* trigonal NiPdK2H6 (P-3m1, no. 164): HSE06 (remark: doubtful) computed band gap 0.88 eV